Q: What does DFT-r2SCAN give for Ge₂Si₂W₃Zr [Pmm2]?
A: The density of electronic states g(E) within roughly 0.2 eV on either side of the Fermi level is 0.409 states/eV per atom.

Task: estimate the DFT-r2SCAN result for BCMo₄P₂ [P-3m1].
Answer: density of electronic states g(E) within roughly 0.2 eV on either side of the Fermi level 0.626 states/eV per atom

Task: estimate the DFT-PBE result for CuNi₂Pt [P-6m2].
Answer: density of electronic states g(E) within roughly 0.2 eV on either side of the Fermi level 1.419 states/eV per atom, mean Fermi speed 2.461 10⁵ m/s, spin polarization ratio near the Fermi energy -68.70 %, maximum local spin moment 0.590 Bohr magnetons, isotropically averaged Drude plasma energy 5.741 eV and in-plane Drude plasma frequency 6.219 eV

Task: estimate the DFT-PBEsol result for shandite-type Pb₂Rh₃S₂.
Answer: density of electronic states g(E) within roughly 0.2 eV on either side of the Fermi level 0.531 states/eV per atom

Q: What does DFT-PBEsol give for CSi [Cm]?
A: The density of electronic states g(E) within roughly 0.2 eV on either side of the Fermi level is 0.190 states/eV per atom.

Task: estimate the DFT-PBEsol result for VNbO4 [Cmmm].
Answer: density of electronic states g(E) within roughly 0.2 eV on either side of the Fermi level 0.572 states/eV per atom, maximum local spin moment 1.486 Bohr magnetons and energy relative to the Pc phase 17.31 meV/atom

Task: estimate the DFT (LDA) result for C₂N₃Ti₅ [R-3m].
Answer: density of electronic states g(E) within roughly 0.2 eV on either side of the Fermi level 0.305 states/eV per atom

Q: What does DFT-PBE give for CV [P-6m2] (ε_biax = -2% in the (0001) plane)?
A: The density of electronic states g(E) within roughly 0.2 eV on either side of the Fermi level is 0.835 states/eV per atom, the mean Fermi speed is 2.708 10⁵ m/s, the spin polarization ratio near the Fermi energy is -14.90 % and the maximum local spin moment is 0.404 Bohr magnetons.

Task: estimate the PBEsol+D3 result for CGeSn₂ [P3m1].
Answer: density of electronic states g(E) within roughly 0.2 eV on either side of the Fermi level 0.233 states/eV per atom

Task: estimate the DFT (LDA) result for FeNiPt [P3m1].
Answer: density of electronic states g(E) within roughly 0.2 eV on either side of the Fermi level 0.860 states/eV per atom, mean Fermi speed 4.023 10⁵ m/s, spin polarization ratio near the Fermi energy -54.69 % and maximum local spin moment 2.744 Bohr magnetons

Task: estimate the DFT (LDA) result for AuPb₂SbTe₅ [P3m1].
Answer: density of electronic states g(E) within roughly 0.2 eV on either side of the Fermi level 0.650 states/eV per atom

Q: What does DFT-PBEsol give for HgMn₄Pb [P-6m2] (ε_biax = -1.2% in the (10-10) plane)?
A: The density of electronic states g(E) within roughly 0.2 eV on either side of the Fermi level is 0.912 states/eV per atom, the spin polarization ratio near the Fermi energy is 15.95 %, the maximum local spin moment is 3.362 Bohr magnetons and the mean in-plane stress σ_∥ (positive = tensile) is -1.714 GPa.

Task: estimate the DFT-PBEsol result for GeMoSi₃Ti₃ [Pmm2] (ε_biax = +2.4% in the (001) plane).
Answer: density of electronic states g(E) within roughly 0.2 eV on either side of the Fermi level 0.612 states/eV per atom, ΔE vs. the undeformed cell 8.211 meV/atom and mean in-plane stress σ_∥ (positive = tensile) 4.143 GPa

Q: What does DFT-PBE give for CHfNNb [P3m1] (constrained to the HfZrCN lattice)?
A: The density of electronic states g(E) within roughly 0.2 eV on either side of the Fermi level is 0.179 states/eV per atom, the mean Fermi speed is 4.347 10⁵ m/s, the isotropically averaged Drude plasma energy is 2.939 eV, the in-plane Drude plasma frequency is 2.427 eV, the unscreened plasma frequency along c is 3.759 eV and the ρ_0λ averaged over transport directions is 30.07 10⁻¹⁶ Ω m².

Q: What does DFT-PBEsol give for CdF₃H₃Ti [Pmmm] (uniaxial [010] strain of -1.2%)?
A: The density of electronic states g(E) within roughly 0.2 eV on either side of the Fermi level is 0.120 states/eV per atom, the spin polarization ratio near the Fermi energy is 58.28 %, the maximum local spin moment is 0.328 Bohr magnetons, the ΔE vs. the undeformed cell is 1.831 meV/atom and the σ_uniaxial (tensile > 0) is -2.681 GPa.

Q: What does RPBE give for CCaCo₂O [Fmmm]?
A: The density of electronic states g(E) within roughly 0.2 eV on either side of the Fermi level is 0.486 states/eV per atom.

Task: estimate the LAK result for RuSb₄ [P2₁/c].
Answer: density of electronic states g(E) within roughly 0.2 eV on either side of the Fermi level 0.182 states/eV per atom

Task: estimate the DFT-PBEsol result for hcp Fe [P6₃/mmc].
Answer: density of electronic states g(E) within roughly 0.2 eV on either side of the Fermi level 1.207 states/eV per atom, mean Fermi speed 3.713 10⁵ m/s, energy relative to bcc -7.78 meV/atom, isotropic shear modulus μ (Hill approximation) 207.9 GPa and modulus of elasticity (Hill average) 516.0 GPa
In the lab, Fe (bcc, Im-3m) shows a Young's modulus of 211 GPa. In the lab, Fe (α, Im-3m) shows a shear modulus of 81.4 GPa.

Task: estimate the PW91 result for CoGe [F-43m].
Answer: density of electronic states g(E) within roughly 0.2 eV on either side of the Fermi level 0.609 states/eV per atom

Q: What does vdW-DF-C09 give for CuScZr₂ [Pmm2] (under 6 GPa)?
A: The density of electronic states g(E) within roughly 0.2 eV on either side of the Fermi level is 1.304 states/eV per atom.

Q: What does DFT-PBE give for GePd₆Si₂ [P-6] (under uniaxial strain of -2.25% in the [0001] direction, other dimensions fixed)?
A: The density of electronic states g(E) within roughly 0.2 eV on either side of the Fermi level is 0.214 states/eV per atom, the ΔE vs. the undeformed cell is 4.420 meV/atom and the σ_uniaxial (tensile > 0) is -4.228 GPa.

Task: estimate the SCAN result for MoTi [Cmmm] (uniaxial [010] strain of +1%).
Answer: density of electronic states g(E) within roughly 0.2 eV on either side of the Fermi level 1.123 states/eV per atom and mean Fermi speed 4.533 10⁵ m/s

Q: What does DFT (LDA) give for CaIr₂ [Fd-3m] (constrained to the SrIr₂ lattice)?
A: The density of electronic states g(E) within roughly 0.2 eV on either side of the Fermi level is 1.117 states/eV per atom.

Q: What does PW91 give for AgBi₂CuNi₄ [Pm]?
A: The density of electronic states g(E) within roughly 0.2 eV on either side of the Fermi level is 0.733 states/eV per atom.

Task: estimate the DFT-PBE result for AlCo₂CuO₄ [C2/m] (ε_biax = -1.5% in the (001) plane).
Answer: density of electronic states g(E) within roughly 0.2 eV on either side of the Fermi level 0.340 states/eV per atom, ΔE vs. the undeformed cell 4.836 meV/atom and mean in-plane stress σ_∥ (positive = tensile) -5.090 GPa

Task: estimate the DFT-PBE result for O₆Pb₂RuSn [I4/m].
Answer: density of electronic states g(E) within roughly 0.2 eV on either side of the Fermi level 0.432 states/eV per atom, spin polarization ratio near the Fermi energy -92.17 % and maximum local spin moment 1.394 Bohr magnetons

Task: estimate the AM05 result for Co₂FeNi [I4/mmm].
Answer: density of electronic states g(E) within roughly 0.2 eV on either side of the Fermi level 1.001 states/eV per atom, mean Fermi speed 3.046 10⁵ m/s, spin polarization ratio near the Fermi energy -59.80 % and maximum local spin moment 2.449 Bohr magnetons

Task: estimate the DFT-PBE result for Al₃N₂P [P3m1].
Answer: density of electronic states g(E) within roughly 0.2 eV on either side of the Fermi level 0.108 states/eV per atom

Q: What does DFT-PBEsol give for MoSi₄Ti₂W [Pmm2] (ε_biax = +3% in the (001) plane)?
A: The density of electronic states g(E) within roughly 0.2 eV on either side of the Fermi level is 0.430 states/eV per atom, the ΔE vs. the undeformed cell is 25.54 meV/atom and the mean in-plane stress σ_∥ (positive = tensile) is 9.359 GPa.

Task: estimate the RPBE result for Cu₂O₃Sr [Cmmm] (-3% biaxial (001) strain at constant perpendicular cell length).
Answer: density of electronic states g(E) within roughly 0.2 eV on either side of the Fermi level 0.317 states/eV per atom, ΔE vs. the undeformed cell 30.43 meV/atom and mean in-plane stress σ_∥ (positive = tensile) -12.13 GPa

Q: What does WC give for FeMn₃ [Pm-3m] (remark: doubtful)?
A: The density of electronic states g(E) within roughly 0.2 eV on either side of the Fermi level is 1.542 states/eV per atom and the mean Fermi speed is 2.976 10⁵ m/s.

Q: What does DFT-r2SCAN give for WNi2Al [Fm-3m]?
A: The density of electronic states g(E) within roughly 0.2 eV on either side of the Fermi level is 0.594 states/eV per atom.